When the vacancy-H pair (V_Sb–H_i) in zinc-blende GaSb [#216] (charge 0, atom: Ga with 1 H at 1.57 Å and 3 Sb at 2.64 to 2.66 Å, 1.6 Å from the defect) is calculated with r2SCAN ΔSCF (remark: such values missed their lab check, which had only other elements; one k-point can split like atoms by about 0.3 eV), the Ga 2p core-level shift relative to the perfect crystal is -0.29 eV, the Ga 2p BE shift due to initial-state effects, relative to the perfect lattice is -0.35 eV and the ΔE_B(Ga 2p) due to final-state effects (vs. the pristine host) is 0.06 eV.
When an individual carbon atom on otherwise adsorbate-free NiSi(010) (Pnma indexing, smallest lattice constant b) is calculated with r2SCAN+rVV10 (remark: this method missed its lab check on barriers; a lower route may have been missed; probably depends on the cell's size; the thin slab distorts; the surface is metastable, as it has a lower form), the E_a for hopping along the fast-diffusion direction is 1.327 eV.